First-principles data

When tetragonal Al2BeSiN4 (I-42m) is calculated with HSE06, the net magnetic moment μ is 0.0 Bohr magnetons per atom.
When tetragonal Nb4ScC4 (I4/m) is calculated with r2SCAN, the compression modulus is 225 GPa.
When delafossite LaCuO2 (R-3m) is calculated with HSE06+D3, the calculated direct band gap is 3.97 eV, the crystallographic density D_x is 5.53 g/cm³ and the signed distance to the hull of all other phases (positive above) is 61 meV/atom.
When tetragonal AuPd7As2 (I4/mmm) is calculated with PBEsol, the logarithmic average phonon frequency ω_log is 11.5 meV and the electron–phonon coupling constant times mean square phonon energy is 62 meV².
We ran r²SCAN, from the Fermi surface on A15 V3Pt (Pm-3n) and found that its mean free-carrier plasma frequency ω_pl is 2.63 eV.
We ran r²SCAN+rVV10 on orthorhombic Sn2InPd (Cmce) and found that its compression modulus is 81 GPa.
When tetragonal AlBe2CuTe4 (I-42m) is calculated with r²SCAN+rVV10, the r2SCAN-BTE phonon thermal conductivity at 300 K, maximised over all directions is 19.58 W m⁻¹ K⁻¹.
When spinel magnesium thioindate is calculated with Boltzmann equation in r²SCAN, the off-diagonal share of the lattice thermal conductivity at 300 K from r2SCAN Boltzmann transport is 6.00 %, the ratio of largest to smallest principal lattice thermal conductivity at 300 K from the phonon Boltzmann equation at the r²SCAN level is 1.00, the lowest principal lattice thermal conductivity at 300 K from the phonon Boltzmann equation with r2SCAN force constants is 6.68 W m⁻¹ K⁻¹, the average phonon broadening relative to mode frequency at 300 K from the BTE with the r2SCAN functional is 2.10 %, the r2SCAN BTE lattice thermal conductivity at 300 K, averaged over x, y and z is 6.68 W m⁻¹ K⁻¹ and the mean phonon thermal conductivity κ_ph at 300 K and 20 nm grain size calculated with the r2SCAN functional is 1.84 W m⁻¹ K⁻¹.